First-principles data

Within r²SCAN, Y3CuZnAg (I4/mmm) is found to have a cell volume per atom of 22.4 A^3/atom.